We ran HISS+SOC on the (010) surface of Sn2Ge3Se4Te in Cm (4.1 Å film) and found that its EA is 3.77 eV.
When the (110) surface of Sc2Zr2O7 (scandium zirconium oxide) in #12 (t_film = 10.6 Å) is calculated with DFT-PBEsol, the EA is 2.91 eV.